Calculated properties

crystal & space group & case & method & remark & highest zone-center phonon [cm-1] \\
\hline
BaAl2H2 & P-3m1 & - & hybrid DFT (HSE06) & without LO-TO splitting & 1466 \\
InAu3Sc4 & R-3m & under 3 GPa & DFT (PBEsol) & without LO-TO splitting & 232 \\
Sr2ScNbO6 & R-3 & - & SevenNet-0+D3(BJ) (machine-learned potential) & without LO-TO splitting & 793 \\
SnHfO4 & I4_1/amd & - & BEEF-vdW & without LO-TO splitting & 810 \\
CdZrF6 & Fm-3m & at 16 GPa & DFT (PBEsol) & without LO-TO splitting & 788 \\
InSbS3 & Cmc2_1 & [010] axis strained uniaxially by +2.4% & HSE06+D3(BJ) & without LO-TO splitting & 335 \\
Pt2SnHfSe8 & P2/m & under uniaxial strain of +2.4% in the [100] direction, other dimensions fixed & r2SCAN+D3(BJ) & without LO-TO splitting & 235 \\
In5As3Sb2 & R3m & - & DFT (r2SCAN) & without LO-TO splitting & 215 \\
InHgPSe & R3m & - & PET-MAD-S 1.6 (machine-learned potential) & without LO-TO splitting & 306 \\
GaY3O6 & Cmc2_1 & under 12 GPa & DFT (r2SCAN) & without LO-TO splitting & 715 \\
Au2AgCoIn2 & P-4m2 & - & DFT (r2SCAN) & not the ground state; without LO-TO splitting & 166 \\
HfBaLi2O4 & I-42m & in the Li2BaTiO4 lattice & DFT (PBEsol) & without LO-TO splitting & 694 \\